First-principles data

Compound & Space group & Case & Theory & Remark & Result \\
\hline
amorphous phase of InGaZnO4 (3 K/ps quench) & - & In atom (bonded to 5 O; 3.87 Å from the defect) at an O vacancy holding one H (charge -1; as H on metal; the missing O was bonded to 1 In, 1 Ga and 1 Zn; nearest metals Zn at 1.7 Å, In at 2.0 Å, Ga at 2.6 Å, Ga at 3.4 Å and Ga at 3.6 Å) & r2SCAN meta-GGA & such values missed their lab check, which had only other elements; a learned potential made the glass; metals trap two of the electrons, and in HSE06 such forms are almost never as stable as charge +1 & ¹¹⁵In NMR quadrupolar coupling parameter C_Q 177 MHz; quadrupole asymmetry parameter η 0.22 \\
(101) surface of α-cristobalite SiO2 with 4.9 Q³ silanols/nm² & - & band of the rock of CH2 bonded to two C (the higher in wavenumber of 2 such; one mode per cell) at the reacting site after the step Ru(chd)(CO)3 → Ru(chd)(CO)2* + CO (chd = 1,3-cyclohexadiene), 1.6 nm² cell & DFT (PBEsol) & not checked against measurements; the product may have lower forms & IR intensity per cell from the dynamic dipole normal to the surface 0.7 km/mol \\
the reaction MoF5* → MoF4* + F* on Si-terminated tetragonal MoSi2(112) precovered with 3.2 N(CH3)2 per nm² & - & 1.24 nm² cell & harmonic transition-state theory on RPBE//rev-vdW-DF2 & an adsorbed state may be short-lived; it may split as it lands; no saddle, as the path falls straight to the products; may be too fast, as any rise to the separated fragments isn't counted; further bonds break past the saddle & log10 of the rate constant of the forward reaction in s⁻¹ at 200 °C 8.6; log10 of the rate constant of the forward reaction in s⁻¹ at 300 °C 9.3; log10 of the rate constant of the forward reaction in s⁻¹ at 400 °C 9.8 \\
aluminum substituting for zirconium near the interface of amorphous ZrO2 on amorphous Al2O3 & - & 2.7 Å into the amorphous ZrO2 from interface 1, at a site bonded to 8 O & TASK & one site in one model; a metastable level in HSE06; not converged with the cell's size; the same calculation in HSE06 missed its lab check & defect level (0/-1) above EV of a-ZrO2 0.38 eV \\
reaction HCOOH* → HCO* + OH* on Ru(0001) precovered with 1.9 (MeCp) per nm² & - & 1.59 nm² cell & optB88-vdW//rev-vdW-DF2 & the same calculation in rev-vdW-DF2 missed its lab check on clean surfaces' barriers; any barrier to entering the layer is left out & ETS − E(gas-phase reactant) -0.58 eV \\
monoclinic ZrO2 & - & C interstitial, net spin 1 μB at charge -3 and 0 μB at charge -4, in a metastable form at charge -3 & HISS & one charge is never the lowest (negative U); the same atoms are lower as another defect; such values missed their lab check & vertical emission energy for radiative electron capture at charge state -3 0.54 eV; vertical absorption energy for exciting an electron from the defect at charge -4 to the conduction band 3.36 eV \\
amorphous In-Ga-O with In:Ga = 2:1 & - & O atom (bonded to 2 In and 2 Ga at 1.89 to 2.31 Å), defect-free, quenched sample 6 & HSE06 on r2SCAN geometries & such values missed their lab check; a learned potential made the glass & NQCC C_Q for ¹⁷O 2.49 MHz \\
aqueous-phase Si–N bond scission in the SiCN cluster model Si(CH2SiH3)(OH)2-NHSiH3 by HO2⁻ without O–O cleavage in the anion & - & 3 further explicit waters, etchant at 1 mol/L, associative path & r2SCAN-D4/SMD//B3LYP-D4 & this method missed its lab check; the change with temperature is unreliable; ωB97M-V's Si-N barriers are far below those from measured etch rates & log₁₀(k_TST/s⁻¹) per bond (80 °C, [etchant] = 1 M) 4.8 \\
isolated slab with 8 metal-atom layers built from bulk antipolar Pbca HfO2 in the (201) orientation & - & indexed on a 10.0 × 5.2 × 5.0 Å cell, with 3 H2O taken up on each face per 74 Å² cell & LDA on r2SCAN+rVV10 geometries & not checked against measurements; sensitive to the arrangement of H & absolute value of the vacuum-level discontinuity across the film 0.39 eV \\
Al0.25Ga0.75N(0001) with an overlayer of Al2O3 & - & N atom (bonded to 1 H at 1.01 Å, 1 Al at 1.90 Å and 2 Ga at 1.97 Å; bonded to the added H; 6.4 Å into the Al0.25Ga0.75N from the interface at the N face (000-1) of Al0.25Ga0.75N) at interstitial H (charge +1; 5.4 Å into the Al0.25Ga0.75N from the interface at the N face (000-1) of Al0.25Ga0.75N) in a stack & HSE06 hybrid DFT & one small model of the interface; the glass has partly ordered & q_N (IAO, ground state) -0.84 e \\
GeO2/Ge(001) stack & - & Ge dangling bond (backed by three O) (charge +1; 4.4 Å into the amorphous GeO2 from the interface; nearest its centre are Ge at 0.0 Å, O at 1.7 Å and O at 1.7 Å) in a stack & PBEsol on HSE06 geometries & atoms' shifts narrowly missed their lab check; one small model of the interface; atoms move off their sites & initial-state Ge 2p core-electron binding energy shift (ΔCEBE) induced by the defect on one atom lying 3.2 Å from its centre, the higher in value of 2 classes at that radius 1.09 eV; initial-state Ge 2p XPS shift produced by the defect at a single atomic site 3.3 Å from its center 0.53 eV; initial-state Ge 2p XPS shift produced by the defect at a single atomic site 3.4 Å from its center 0.90 eV; initial-state Ge 2p XPS shift produced by the defect at a single atomic site 3.7 Å from its center 1.30 eV; initial-state O 1s XPS shift produced by the defect at a single atomic site 3.7 Å from its center 0.42 eV; initial-state O 1s XPS shift produced by the defect at a single atomic site 3.8 Å from its center 0.37 eV \\
ZrF4 in amorphous form & - & reaction ZrH3* + F* + SiH4(g) → ZrH4* + SiH3F(g) at a top Zr atom (originally bonded to 6 F), 1.39 nm² cell & rev-vdW-DF2//r2SCAN+rVV10 & not checked against measurements; one site of one small amorphous model & reaction energy of the ligand uptake step 0.92 eV \\
NiSi & Pnma, #62 & Nb_i diffusion, axes b < a < c & RPBE on r2SCAN geometries & not checked against measurements; the whole cell distorts, so it may depend on the cell's size & diffusion barrier along [010] 2.34 eV; migration energy in the (001) plane 2.57 eV; Em (3D) 2.74 eV; solution energy at the highest saddle point, relative to bulk Nb 4.51 eV; migration barrier for purely interstitial diffusion, without occupying a host lattice site 1.32 eV \\
HfS2 (P-3m1) with As on 2.08% of the S sites (6.2×10²⁰ cm⁻³) & - & bulk layered crystal, periodic array of neutral dopants, at the undoped r2SCAN+rVV10 lattice, no spin-orbit coupling & HSE06 on r2SCAN+rVV10 geometries & not checked against measurements; the valence band edge is ill-defined & computed mean energy of the lowest minority-channel dopant-induced gap band relative to the valence-band maximum 0.10 eV; computed lower band edge of the lowest impurity band in the minority-spin channel inside the gap, above the valence-band top 0.02 eV; computed upper edge of the lowest impurity band for minority spin in the forbidden gap relative to the valence-band top 0.30 eV; occupied fraction of the lowest minority-spin defect band inside the band gap 100 %; fraction on As of the lowest minority-spin impurity band in the gap 26 %; fraction of the lowest minority-spin in-gap impurity band localized on the neighbors of As 16 % \\
SiC & P63mc, #186 & vanadium on the silicon sublattice at the Si core of a vacancy-type Frank partial, 4H polytype, Burgers vector 1/4[0001], line along ⟨11-20⟩, fault plane (0001), lowest core structure found, one defect per 12.3 Å of line & r2SCAN meta-GGA & not checked against measurements & (+1/0) transition level above the bulk valence band maximum for the defect at the dislocation core 0.88 eV; (0/-1) transition level above the bulk valence band maximum for the defect at the dislocation core 1.60 eV; +1/0 charge-state transition energy in the bulk crystal, away from the dislocation, referenced to the bulk valence band edge 0.98 eV; 0/-1 charge-state transition energy in the bulk crystal, away from the dislocation, referenced to the bulk valence band edge 1.76 eV \\
amorphous In-Zn-O with In:Zn = 2:1 & - & Zn atom (neighbours O at 1.94, 1.94, 1.97 and 1.99 Å; nearest metal Zn at 2.94 Å; 3.94 Å from the defect) at an O vacancy (charge +2; the missing O was bonded to 4 In; nearest metals In at 2.4 Å, In at 2.4 Å, In at 2.7 Å, In at 2.9 Å and Zn at 3.6 Å) & HSE06 ΔSCF on r2SCAN geometries & not checked against measurements; a learned potential made the glass; without the cell's charged background, about 0.2 eV higher per unit of positive charge & zinc 2p core-level binding energy minus its mean value in the film without defects 0.11 eV \\
C & Fd-3m & Zr on C's site, charge -1, spin 1/2, about D2d symmetry, nucleus: Zr with 12 C at 1.93 to 2.60 Å, part of the defect and with the most spin & HSE06 hybrid DFT & - & spin density integrated over the atom's Voronoi cell 0.493 electrons; s-projected spin magnetization within the atom's PAW sphere 0.036 electrons; l = 1 component of the spin population in the atom's PAW sphere -0.004 electrons; d-orbital spin population in the atom's PAW sphere 0.401 electrons \\
fourth intermediate in the aqueous cleavage of the B-N bond of B(NH2)2-NHB(NH2)2 (a cluster model of boron nitride) by water (helped by H3PO4) & - & 3 further explicit waters, etchant at 1 mol/L, associative path; at this point: adduct & B3LYP-D4/C-PCM & - & interatomic distance r(B-N) for the bond to the departing group 1.601 angstrom; internuclear separation R(B–O) of the new bond 1.439 angstrom; new bond–leaving group bond angle 111 degrees \\
sphalerite (ZnS) & - & P-on-S substitution, net spin 1 μB at charge 0 and 0 μB at charge -1 & r2SCAN meta-GGA & from an extrapolated curve; such values missed their lab check & relaxation energy in charge state 0, from the equilibrium geometry of charge state -1 0.24 eV; Huang–Rhys S of the final charge state 0 after a vertical transition at the geometry of charge state -1 11 \\
C/Rh(100) adlayer system with atomic C & - & 1.16 nm² cell & rev-vdW-DF2 & - & average formation energy per adsorbate at a coverage of 12.0 nm⁻², relative to gas-phase CH4 and H2 1.29 eV \\
Ru(C6H6)(a) → Ru(a) + C6H6(a) on the RuAl(110) surface terminated by both Al and Ru & - & - & rev-vdW-DF2 & this method missed its lab check & ETS − EIS, with the adsorbed reactant as initial state 1.04 eV \\
otherwise hydrogen-terminated Si(110) surface & - & band of the bend of SiH bonded to three Si (mixed with the bend of SiH bonded to Ge and two Si; one mode per cell) beside the reacting site before the step SiH2Cl2(g) → SiHCl2* + H* (at two bonded surface atoms (bare Ge and bare Ge)), 1.3 nm² cell & r2SCAN+rVV10 & - & contrib. of named motion to band 75 % \\
intermediate in the aqueous cleavage of the Ge-Ge bond of Ge(GeH3)2(OH)-GeH3 (a cluster model of germanium) by F⁻ with NH4⁺ & - & 3 further explicit waters, etchant at 1 mol/L, its parts already together, direct path with no adduct; at this point: with the bond broken and a new group on the center & B3LYP-D4/C-PCM & - & Ge(central)–Ge(leaving) bond length 4.341 angstrom; internuclear separation R(Ge–F) of the new bond 1.865 angstrom; new bond–leaving group bond angle 91 degrees \\
GaP:C (F-43m, N_C = 7.7×10²⁰ cm⁻³, 3.12% of P sites) & - & periodic array of neutral dopants, at the undoped r2SCAN lattice, no spin-orbit coupling & TASK on r2SCAN geometries & not checked against measurements & doped-to-undoped band velocity ratio at the Fermi surface, corrected for supercell band folding 0.98; Fermi-surface spectral weight of the unfolded band 98 %; C contribution to the band at the Fermi level 2.2 %; projected weight of the undoped band on the atom to be replaced, at the Fermi surface 2.3 % \\
the reaction cyclo[C(CH3)(SiH3)CHCHCHCH]* → cyclo[C(CH3)(SiH2)CHCHCHCH]* + H* on Si-terminated ZrSi2(021) (axes c < a < b) & - & - & rev-vdW-DF2 & - & breaking Si-H bond distance at the TS 2.23 angstrom; ν‡ (magnitude of the imaginary frequency, fixed slab) 257 cm⁻¹; q_ads(TS), net Bader charge -1.80 e; ZPE(TS) − ZPE(reactant state) -0.07 eV \\
surface reaction NH3* + F* ⟶ NH2* + HF* on the Pt(111) slab & - & - & rev-vdW-DF2 & not checked against measurements & ΔE_rxn (species adsorbed separately) 0.07 eV \\
a-InGaZnO (In:Ga:Zn = 3:1:2) & - & Zn atom (bonded to 4 O; 2.91 Å from the defect) at interstitial H (charge -1; as a hydroxyl; nearest metals Zn at 2.6 Å, In at 2.8 Å, Ga at 2.8 Å, In at 2.8 Å and Zn at 2.9 Å) & r2SCAN meta-GGA & such values missed their lab check; a learned potential made the glass; it may ionize in a larger cell; metals trap two of the electrons, and in HSE06 such forms are almost never as stable as charge +1 & ⁶⁷Zn C_Q -15.0 MHz; quadrupole asymmetry parameter η 0.56 \\
Al & Fm-3m, #225 & bound vacancy–iodine pair, vacancies in equilibrium, under 1 bar of I2, if no compound forms & r2SCAN meta-GGA & not checked against measurements & log10 of the equilibrium concentration of dissolved I in atoms per host atom at 100 °C -49.2; log10 of the equilibrium concentration of dissolved I in atoms per host atom at 400 °C -29.2; log10 of the equilibrium concentration of dissolved I in atoms per host atom at 800 °C -19.9 \\
LiF & Fm-3m, #225 & in tension along [100], other stresses relaxed & HSE06 on r2SCAN geometries & past the first instability in r2SCAN; on a coarse k-mesh that may miss the band edges & band gap at the r2SCAN maximum stress 10.54 eV \\
amorphous HfSiO4 network & - & reaction Si-O + HCl → Si-Cl + H-O of one molecule with one Si-O bond, at one 1.65 Å bond picked as typical, with the attacked Si bonded to 4 O, and the leaving O to 1 Si and 2 Hf at angles of 125° and 137° to the bond & PBE0-D3(BJ) on r2SCAN+rVV10 geometries & a learned potential made the glass & computed Γ-point band gap of the cell before the molecule is introduced 6.57 eV; computed HOMO–LUMO gap of the reactant-complex cell at Γ 5.67 eV; computed zone-centre energy gap of the cell at the product geometry 6.67 eV \\
surface reaction WF6* + Zn* ⟶ WF5* + ZnF* on the W(110) slab & - & - & optB88-vdW//rev-vdW-DF2 & this method puts whole depositions too far uphill; an adsorbed state has a lower form, perhaps behind a barrier & ΔE_rxn (species adsorbed separately) -1.61 eV \\
zinc-blende AlP & F-43m & Mo on Al's site, charge +1, 2 unpaired electrons & PBEsol (partly with r2SCAN force constants) + T-matrix & not checked against measurements; the defect's scattering is probably a little low; a charged defect's resonance can depend on the cell's size; leaves out scattering by the defect's spin or reorientation & lowest resonance frequency in phonon scattering from the phase shifts, including broad resonances 2.7 THz \\